Simulation summary

formula  symmetry  system  method  remark  calculated gap between filled and empty levels [eV]
TaTe4  Cccm  -  B3PW91  doubtful  0.186
Sr3Ta2O8  R-3m  neutral vacancy on the O sublattice (2-fold site), 52-atom simulation cell  DFT-HSE06  -  2.963